Calculated properties

ScYCTe (P63mc, #186) by DFT (r2SCAN) -> V/N 20.4 A^3/atom
gold oxide (AuO) (C2/m, #12) by r²SCAN+rVV10 -> slope of Eg versus pressure -12.1 meV/GPa, calculated bandgap volume deformation potential αV 0.48 eV, calculated volume deformation potential of the minimum direct band gap 0.37 eV, bulk modulus −V(∂P/∂V) 39.5 GPa
titanium gallium carbide (Ti3GaC) (C2/m, #12) by DFT (r2SCAN) -> plasma frequency 3.14 eV, Fermi-surface rms average of vF 2.83 ×10⁵ m/s, product of resistivity and mean free path 15.2 ×10⁻¹⁶ Ω m², minimum plasma energy ħω_p 1.75 eV, largest intraband plasma frequency 4.78 eV, electrical resistivity times electron mean free path (ρ·λ) for transport along the best axis 7.19 ×10⁻¹⁶ Ω m²
La-Co-Sn compound La3Co2Sn3 (C2/m, #12) by DFT (r2SCAN) -> elastic constant C11 92.8 GPa, elastic constant C12 55.6 GPa, elastic constant C13 22.1 GPa, elastic constant C22 135 GPa, elastic constant C23 47.4 GPa, elastic constant C33 111 GPa
Mn6Fe6GeSi3 (R-3m) by DFT (r2SCAN) -> V/N 11.3 A^3/atom
scandium palladium sulfide (Sc6Pd2S) (P21/c, #14) by DFT (r2SCAN) -> calculated band gap 0.00 eV
YS2H (P21/m, #11) by DFT (r2SCAN) -> density-of-states mass of conduction electrons 1.2 m_0, effective density of states for electrons at T = 300 K 3.1e+19 cm^-3, energy of the next conduction band above the lowest one 0.88 eV, hole mass 0.77 m_0, hole DOS effective mass 1.3 m_0, NV (300 K) 3.7e+19 cm^-3
Sc-Ni-In compound Sc3NiIn5 (P-62m, #189) by DFT (r2SCAN) -> occupation n_3d per Sc atom 1.8, occupied Sc 3d band center relative to the Fermi level -1.65 eV, occupation n_3d per Ni atom 8.9, occupied Ni 3d band center relative to the Fermi level -2.02 eV, occupation n_5s per In atom 1.1, occupied In 5s band center relative to the Fermi level -6.34 eV